Task: estimate the HSE06 result for La$_{3}$Fe$_{5}$O$_{12}$ (space group Ia$\bar{3}$d, #230).
Answer: calculated lowest direct bandgap 3.44 eV

Q: What does r²SCAN give for a (100) slab of AcAs$_{5}$ (space group P2$_{1}$/m, #11)?
A: The valence band maximum below the vacuum level is 4.0 eV.

Task: estimate the r²SCAN result for NiRh$_{3}$Zn$_{4}$ (space group P4/mmm, #123).
Answer: formation energy from the elements -0.4 eV per atom

Q: What does r²SCAN give for Hf$_{2}$FeGe$_{2}$ (space group C2/m, #12) (remark: with spin-orbit coupling)?
A: The E$_{compound}$ − E$_{competing}$ phases is 41 meV per atom.

Q: What does harmonic phonons (r2SCAN+U, with PBEsol+U's Born charges) give for Co$_{2}$As$_{2}$O$_{5}$ (space group Pccn, #56)?
A: The lowest ω$_{opt}$(Γ) (r2SCAN+U, < 0 if imaginary) is 53 cm^-1, the max. phonon frequency at q = 0 (r2SCAN+U, without NAC) is 735 cm^-1, the r2SCAN+U frequency of the lowest cell-doubling zone-boundary phonon (imaginary modes listed as negative) is 33 cm^-1, the wavenumber of the largest imaginary mode at the r²SCAN+U level (written as negative, 0 if absent) is 0 cm^-1, the highest lattice vibrational frequency from r2SCAN with a Hubbard U correction is 738 cm^-1 and the r²SCAN+U mean phonon frequency ⟨ω⟩ is 317 cm^-1.

Task: estimate the r²SCAN result for IrNb$_{15}$N$_{16}$ (space group Cm, #8) (non-spin-polarized).
Answer: average volume per atom 11 Å3/atom

Task: estimate the derived from HSE06, and from the study of doping limits (r2SCAN, against HSE06's band edges) result for Lu$_{2}$ZrO$_{5}$ (space group C2/c, #15).
Answer: separation of the n-type and p-type Fermi-level pinning energies 2.86 eV

Task: estimate the r²SCAN result for Ra$_{3}$Ir$_{2}$O$_{9}$ (space group R$\bar{3}$c, #167).
Answer: average volume per atom 16 Å3/atom

Q: What does PBEsol give for a (331) slab of Au$_{2}$TiAl (space group Fm$\bar{3}$m, #225)?
A: The E$_{vac}$ − E$_{F}$ is 4.5 eV.

Q: What does r²SCAN give for SrNiSn$_{3}$ (space group I4mm, #107)?
A: The net magnetization is 0.0 μ_B/atom.

Q: What does RPBE give for a (10$\bar{1}$0) slab of Ti$_{4}$SiN$_{3}$ (space group P6$_{3}$/mmc, #194)?
A: The H adsorption energy (RPBE) is -0.08 eV.

Q: What does G0W0 with spin-orbit coupling give for Ga$_{4}$Al$_{2}$O$_{9}$ (space group P$\bar{3}$c1, #165)?
A: The calculated band-gap energy is 6.4 eV.

Q: What does r²SCAN give for Ag$_{3}$TeS (space group P$\bar{1}$, #2)?
A: The formation energy from the elements is 0.0 eV per atom.

Task: estimate the RPA, on RPBE's structures result for a (100) slab of spinel LiTi$_{2}$O$_{4}$ (space group Fd$\bar{3}$m, #227) (sites: 1).
Answer: adsorption energy ΔE$_{ads}$ of H at the random-phase approximation (RPA) level -0.14 eV

Task: estimate the r2SCAN+U result for NaSr$_{9}$Fe$_{5}$Mo$_{5}$O$_{30}$ (space group I$\bar{4}$, #82).
Answer: formation energy from the elements -2.5 eV per atom

Q: What does r2SCAN+U give for Fe9Ti3O16 (space group P-1)?
A: The K$_{0}$ is 168 GPa.

Q: What does r²SCAN give for Sc$_{2}$Ni$_{2}$Hg (space group Cmmm, #65)?
A: The rigidity modulus is 36 GPa and the elastic modulus (E) is 96 GPa.

Task: estimate the r2SCAN+rVV10 result for Rb2TeSe4 (space group C2/m).
Answer: average volume per atom 32 Å3/atom

Q: What does r²SCAN give for Ru$_{63}$Zn (space group Fmm2, #42)?
A: The rigidity modulus is 201 GPa and the elastic modulus (E) is 503 GPa.

Q: What does PBEsol give for LiMgCuAl (space group F$\bar{4}$3m, #216)?
A: The D$_{calc}$ is 3.48 g/cm^3, the E$_{compound}$ − E$_{competing}$ phases is 6 meV per atom and the D(E$_{F}$) is 0.24 per eV per atom.

Q: What does the study of adsorption in HSE06 (starting from r2SCAN+rVV10's structures) give for a (11$\bar{2}$0) slab of Mo$_{2}$SeS$_{3}$ (space group P3m1, #156)?
A: The hybrid-DFT (HSE06) adsorption energy for *H is -0.84 eV.

Experiment gives Ca (Fm-3m) a work function of 2.87 eV (photoelectric).
Task: estimate the r2SCAN+rVV10 result for a (331) slab of alpha-Ca.
Answer: E$_{vac}$ − E$_{F}$ 2.9 eV

Task: estimate the r2SCAN+rVV10 result for ScRhSi$_{2}$ (space group Pnma, #62).
Answer: formation energy from the elements -1.0 eV per atom

Task: estimate the r²SCAN result for Ti$_{13}$Pb$_{3}$ (space group Pmm2, #25).
Answer: average volume per atom 18 Å3/atom